DFT results

Compound, Symmetry, System, Method, Remark, Result, measured
SrCdF4(11-20), "R-3m, No. 166", 4.0-Å-thick slab, PBEsol, -, mean nearest-neighbor separation 2.270 Å; film thickness measured between the outermost atomic centers 2.300 Å; minimum atomic pair distance r_min 2.251 Å, -
Ga4Al3Sb7, "Cm, No. 8", -, AM05, -, computed largest eigenvalue gap in the neighborhood of the Fermi level 0.331 eV; computed energy gap between occupied and unoccupied states 0.331 eV, -
LuSH, P4/nmm, "neutral H vacancy, 24-atom cell", PBE, "doubtful: the moment doesn't fit the electron count, so bands are partly filled on this k-mesh", computed largest eigenvalue gap in the neighborhood of the Fermi level 0.629 eV; computed energy gap between occupied and unoccupied states 0.000 eV, -
Sr2CoH6, "Fm-3m, No. 225", -, LAK, -, D(E) averaged from about 0.4 eV below to about 0.4 eV above E_F 0.200 states/eV per atom, -
MgO(100), "P4_2/mnm, No. 136", 5.6-Å-thick slab, AM05, doubtful: it includes the strain energy of another functional's geometry, specific surface energy 0.85 J/m^2, "MgO (Fm-3m): surface energy = 1.15 J/m² ((100) face, 293 K, effective fracture surface energy, may include plastic work, cleavage)"
Be4ReGa, "F-43m, No. 216", "neutral interstitial H atom (H(i)), cell size N_atoms = 24", PBE, -, D(E) averaged from about 0.4 eV below to about 0.4 eV above E_F 0.449 states/eV per atom, -
NiCuAl(110), "I4mm, No. 107", 8.2-Å-thick slab, PBEsol, -, D(E) averaged from about 0.2 eV below to about 0.2 eV above E_F 0.474 states/eV per atom, -
Na6SiTe(11-20), "P-6m2, No. 187", 8.0-Å-thick slab, PBE, -, mean nearest-neighbor separation 3.021 Å; film thickness measured between the outermost atomic centers 6.411 Å; minimum atomic pair distance r_min 2.869 Å, -